crystal & theory & remark & result \\
\hline
the reaction Ru(CH2CHCHCH2)(CO)* → Ru(CO)* + CH2CHCHCH2* on Ru(0001) & harmonic transition-state theory on RPBE//rev-vdW-DF2 & - & log10(k$_f$/s⁻¹) at 200 °C 6.4; log10(k$_f$/s⁻¹) at 300 °C 7.5; log10(k$_f$/s⁻¹) at 400 °C 8.3; log10 k$_b$ (s⁻¹ per site, unit coverages) at 300 °C 9.2 \\
reaction Ta((CH3)3CN)(NH)* → Ta((CH3)3CN)N* + H* on N-terminated ε-TaN(10-11) & harmonic transition-state theory on rev-vdW-DF2 & this method missed its lab check on barriers & log10(k$_f$/s⁻¹) at 200 °C 5.5; log10(k$_f$/s⁻¹) at 300 °C 6.7; log10(k$_f$/s⁻¹) at 400 °C 7.6; log10 k$_b$ (s⁻¹ per site, unit coverages) at 300 °C -0.4 \\
the reaction Mo(CO)4* → Mo(CO)3* + CO* on Mo/N-terminated β-Mo2N(001) & harmonic transition-state theory on optB88-vdW//rev-vdW-DF2 & the same calculation in rev-vdW-DF2 missed its lab check on barriers; a bond is so stretched that an adsorbate may be little more than its pieces; a ligand is bound by another atom than usual; the saddle has no imaginary mode on a rigid slab & log10(k$_f$/s⁻¹) at 200 °C 8.3; log10(k$_f$/s⁻¹) at 300 °C 9.1; log10(k$_f$/s⁻¹) at 400 °C 9.7 \\
CH$_3$C(O)CC(CH)O* → CH$_2$C(O)CC(CH)O* + H* on Ir(211) & harmonic transition-state theory on RPBE//rev-vdW-DF2 & - & log10(k$_f$/s⁻¹) at 200 °C 3.8; log10(k$_f$/s⁻¹) at 300 °C 5.3; log10(k$_f$/s⁻¹) at 400 °C 6.3; log10 k$_b$ (s⁻¹ per site, unit coverages) at 300 °C 1.4 \\